Task: estimate the DFT-PBEsol result for the band of the O-H stretch of weakly hydrogen-bonded OH bonded to Si (the lower in wavenumber of 2 such; 2 modes per cell) at the reacting site after the step Zn-O-H* + HfCl4 → Zn-O-HfCl3* + HCl (earlier: ZnMe2 binds at O-H and loses Me as CH4, then H2O replaces the grafted group's Me with OH, releasing CH4) on α-cristobalite SiO2(101) slab bearing 4.9 single silanols (≡Si-OH) per square nanometer of surface (1.6 nm² cell) (remark: not checked against measurements; the product may have lower forms; rough, from few k-points).
Answer: IR band intensity per simulation cell (sum over both field directions parallel to the surface) 1100 km/mol